DFT results

We ran r2SCAN on Ag replacing Li in ferroelectric lithium niobate (space group R3c, rhombohedral) and found that its Bader charge on Ag for defect charge state q = +4 is 1.57 e, its Bader charge on Ag for defect charge state q = +3 is 1.41 e, its Bader charge on Ag for defect charge state q = +1 is 1.03 e and its Bader charge on Ag for defect charge state q = 0 is 0.69 e.